First-principles data

HSE06 on r2SCAN geometries gives an O atom (bonded to 1 In, 1 Ga and 1 Zn; 3.80 Å from the defect) at interstitial H (charge -1; as a hydroxyl; nearest metals Ga at 2.4 Å, In at 2.5 Å, In at 2.6 Å, In at 2.8 Å and Ga at 3.0 Å) in low-density amorphous InGaZnO4 (4.75 g/cm³) (remark: such values missed their lab check; a learned potential made the glass; it may ionize in a larger cell; metals trap two of the electrons, and in HSE06 such forms are almost never as stable as charge +1) a C_Q (e²qQ/h) of ¹⁷O of 4.72 MHz.
r²SCAN predicts that an O atom (bonded to 3 In and 1 Zn; 2.75 Å from the defect) at an O vacancy holding two H (charge +2; as one H on metal and a hydroxyl; the missing O was bonded to 2 In and 1 Zn; nearest metals In at 2.0 Å, In at 2.1 Å, Zn at 2.3 Å, In at 3.2 Å and Zn at 3.3 Å) in amorphous In-Ga-Zn oxide (In:Ga:Zn = 5:1:3) (remark: such values missed their lab check; a learned potential made the glass) has a C_Q (e²qQ/h) of ¹⁷O of -1.69 MHz and a ηQ of 0.47.
LAK on r2SCAN geometries gives an O atom (bonded to 2 In and 1 Ga; 2.92 Å from the defect) at an O vacancy holding one H (charge -1; as H on metal; the missing O was bonded to 3 In and 1 Zn; nearest metals In at 1.7 Å, In at 2.1 Å, In at 2.5 Å, In at 2.7 Å and Zn at 3.7 Å) in a-In–Ga–Zn–O with cation ratio In:Ga:Zn = 3:1:2 (remark: such values missed their lab check; a learned potential made the glass; it may ionize in a larger cell; metals trap two of the electrons, and in HSE06 such forms are almost never as stable as charge +1) a C_Q (e²qQ/h) of ¹⁷O of 4.72 MHz.
HSE06 on r2SCAN geometries predicts that an O atom (bonded to 2 In and 2 Zn; 3.61 Å from the defect) at interstitial H (charge -1; as a hydroxyl; nearest metals Ga at 2.5 Å, Zn at 2.6 Å, Zn at 2.6 Å, In at 2.6 Å and Zn at 2.7 Å) in a-In–Ga–Zn–O with cation ratio In:Ga:Zn = 1:1:4 (remark: such values missed their lab check; a learned potential made the glass; it may ionize in a larger cell; metals trap two of the electrons, and in HSE06 such forms are almost never as stable as charge +1) has a C_Q (e²qQ/h) of ¹⁷O of 1.96 MHz.
r²SCAN gives an O atom (bonded to 3 In; 3.43 Å from the defect) at an O vacancy holding one H (charge +1; as H on metal; the missing O was bonded to 2 In, 1 Ga and 1 Zn; nearest metals In at 2.1 Å, Zn at 2.2 Å, In at 2.2 Å, Ga at 2.5 Å and Zn at 3.0 Å) in a-In–Ga–Zn–O with cation ratio In:Ga:Zn = 2:1:1 (remark: such values missed their lab check; a learned potential made the glass) a C_Q (e²qQ/h) of ¹⁷O of 4.14 MHz and a ηQ of 0.71.
HSE06 on r2SCAN geometries predicts that an O atom (bonded to 1 Ga and 2 Zn; 2.75 Å from the defect) at interstitial H (charge -1; as a hydroxyl; nearest metals Zn at 2.4 Å, Zn at 2.4 Å, Zn at 2.6 Å, Zn at 2.6 Å and Zn at 3.3 Å) in amorphous oxide of Ga and Zn in the atomic ratio 1:5 (remark: such values missed their lab check; a learned potential made the glass; it may ionize in a larger cell; metals trap two of the electrons, and in HSE06 such forms are almost never as stable as charge +1; includes a lasting rearrangement of the glass) has a C_Q (e²qQ/h) of ¹⁷O of 4.14 MHz.
LAK on r2SCAN geometries predicts that an O atom (bonded to 2 In and 1 Ga at 1.81 to 2.10 Å) in a-In–Ga–Zn–O with cation ratio In:Ga:Zn = 2:1:2 (quenched sample no. 4, free of defects) (remark: such values missed their lab check; a learned potential made the glass) has a C_Q (e²qQ/h) of ¹⁷O of 4.93 MHz.
r2SCAN with semicore states predicts that an O atom (bonded to 2 In and 2 Zn at 1.98 to 2.18 Å) in amorphous oxide of In and Zn in the atomic ratio 1:2 (quenched sample no. 2, free of defects) (remark: such values missed their lab check; a learned potential made the glass) has a C_Q (e²qQ/h) of ¹⁷O of 3.07 MHz.
HSE06 on r2SCAN geometries predicts that an O atom (bonded to 2 In and 1 Ga; 2.52 Å from the defect) at an O vacancy holding one H (charge -1; as H on metal; the missing O was bonded to 2 In and 1 Zn; nearest metals Ga at 1.1 Å, Zn at 1.8 Å, Zn at 2.0 Å, In at 3.3 Å and Zn at 3.4 Å) in a-In–Ga–Zn–O with cation ratio In:Ga:Zn = 3:1:1 (remark: such values missed their lab check; a learned potential made the glass; it may ionize in a larger cell; metals trap two of the electrons, and in HSE06 such forms are almost never as stable as charge +1) has a C_Q (e²qQ/h) of ¹⁷O of 5.42 MHz.
r²SCAN predicts that an O atom (neighbours Ga at 1.86 Å (which has 4 O), Zn at 1.93 Å (4 O), In at 2.08 Å (4 O); 2.6 Å from the defect) at interstitial H (charge -1; as H on metal; nearest metals Zn at 1.7 Å, In at 1.9 Å, Ga at 2.9 Å, Zn at 3.4 Å and Zn at 3.5 Å) in amorphous In-Ga-Zn oxide (In:Ga:Zn = 1:1:2) (remark: such values missed their lab check; a learned potential made the glass; usually not the lowest form at this charge) has a C_Q (e²qQ/h) of ¹⁷O of 3.80 MHz and a ηQ of 0.64.
r²SCAN gives an O atom (bonded to 2 In, 1 Ga and 1 Zn at 1.90 to 2.27 Å) in a-In–Ga–Zn–O with cation ratio In:Ga:Zn = 4:1:1 (quenched sample no. 1, free of defects) (remark: such values missed their lab check; a learned potential made the glass; the sign means little, as η is near 1) a C_Q (e²qQ/h) of ¹⁷O of -2.56 MHz and a ηQ of 0.94.
LAK on r2SCAN geometries gives an O atom (neighbours Ga at 1.89 Å (which has 4 O), In at 2.22 Å (5 O), In at 2.23 Å (5 O), In at 2.44 Å (6 O); 1.75 Å from the defect) at an O vacancy (charge +2; the missing O was bonded to 2 In and 1 Ga; nearest metals Ga at 2.0 Å, In at 2.0 Å, In at 2.9 Å, In at 3.4 Å and Ga at 3.5 Å) in a-In–Ga–Zn–O with cation ratio In:Ga:Zn = 1:2:1 (remark: such values missed their lab check; a learned potential made the glass; includes a lasting rearrangement of the glass) a C_Q (e²qQ/h) of ¹⁷O of 2.90 MHz and a ηQ of 0.62.
LAK on r2SCAN geometries predicts that an O atom (bonded to 2 Ga and 1 Zn at 1.83 to 1.94 Å) in a-In–Ga–Zn–O with cation ratio In:Ga:Zn = 1:3:2 (quenched sample no. 7, free of defects) (remark: such values missed their lab check; a learned potential made the glass) has a C_Q (e²qQ/h) of ¹⁷O of 5.28 MHz.
HSE06 on r2SCAN geometries predicts that an O atom (bonded to 1 In, 1 Ga and 1 Zn at 1.83 to 2.10 Å) in amorphous In-Ga-Zn oxide (In:Ga:Zn = 2:2:1) (defect-free, quenched sample 2) (remark: such values missed their lab check; a learned potential made the glass) has a C_Q (e²qQ/h) of ¹⁷O of 3.79 MHz.
r²SCAN gives an O atom (bonded to 3 In and 1 Zn; 2.65 Å from the defect) at interstitial H (charge -1; as H on metal; nearest metals Zn at 1.6 Å, In at 1.9 Å, In at 2.4 Å, In at 3.1 Å and In at 3.2 Å) in a-In–Ga–Zn–O with cation ratio In:Ga:Zn = 4:2:3 (remark: such values missed their lab check; a learned potential made the glass; usually not the lowest form at this charge; includes a lasting rearrangement of the glass) a C_Q (e²qQ/h) of ¹⁷O of -2.10 MHz and a ηQ of 0.52.
r²SCAN predicts that an O atom (bonded to 2 In and 2 Zn; 2.70 Å from the defect) at interstitial H (charge +1; as a hydroxyl; nearest metals Zn at 2.5 Å, Zn at 2.6 Å, In at 2.6 Å, In at 2.6 Å and In at 2.8 Å) in amorphous In-Ga-Zn oxide (In:Ga:Zn = 5:1:6) (remark: such values missed their lab check; a learned potential made the glass) has a C_Q (e²qQ/h) of ¹⁷O of 2.28 MHz and a ηQ of 0.74.